Simulation summary

Compound & Case & Method & Remark & W 4f7/2 core-level binding energy (CLBE, Fermi-level reference, aligned to one measured peak) [eV] & W 4f7/2 core-level shift with respect to the substrate line [eV] \\
\hline
adsorbate-free W(110) & surface W atom (bonded to 10 W, and to N of the adsorbate; 0.1 Å above the adsorbate-free surface's top heavy atom; one of 2 alike) beside intact adsorbed NH2, adsorption density 0.88 nm⁻² & RPBE ΔSCF on r2SCAN+rVV10 geometries & its lab check passed, but had no case like this; at best metastable, as a reacted form is lower & 31.29 & -0.10 \\